tetragonal CuNi4Pt3 (I4/mmm) by AM05+SOC → density of states within about 0.2 eV of the Fermi level 1.576 states/eV per atom, largest spin moment on one atom 0.487 μB, largest orbital moment on one atom, in size 0.078 μB
tetragonal Co6VGe (P4/mmm) by optB88-vdW → density of states within about 0.2 eV of the Fermi level 1.256 states/eV per atom, spin polarisation near the Fermi level -42.59 %, largest spin moment on one atom 1.386 μB
hexagonal molybdenum mononitride (P63/mmc), uniaxial strain ∥ [1-100]: +0.8% by DFT (LDA) → density of states within about 0.2 eV of the Fermi level 0.398 states/eV per atom
orthorhombic Ni2Co4TaTi (Pmm2), cell parameters taken from TiTaCo4Pt2 by DFT (LDA) → density of states within about 0.2 eV of the Fermi level 0.934 states/eV per atom, spin polarisation near the Fermi level -50.90 %, largest spin moment on one atom 0.944 μB, magnetocrystalline anisotropy (positive for an easy axis) -0.009 meV/atom, magnetocrystalline anisotropy per volume (positive for an easy axis) -0.112 MJ/m³, orbital moment of the most magnetic element 0.037 μB
orthorhombic NiPd4RuSi3 (Amm2) by DFT-PBEsol → density of states within about 0.2 eV of the Fermi level 0.488 states/eV per atom, shear modulus (Hill average) 42.84 GPa, Young's modulus (Hill average) 120.2 GPa, Poisson's ratio (Hill average) 0.403, longitudinal speed of sound in a polycrystal 5.337 km/s, transverse speed of sound in a polycrystal 2.148 km/s
tetragonal PdSc2Sb3 (P-4m2) by HSEsol (remark: doubtful) → density of states within about 0.2 eV of the Fermi level 0.428 states/eV per atom
tetragonal Al6ScCa (P4/mmm), under biaxial strain of +3% in the (001) plane, other dimensions fixed by OFR2 → density of states within about 0.2 eV of the Fermi level 0.370 states/eV per atom
tetragonal Ga3Au5 (P4/mmm), cell parameters taken from Au5Al3 by DFT (r2SCAN) → density of states within about 0.2 eV of the Fermi level 0.274 states/eV per atom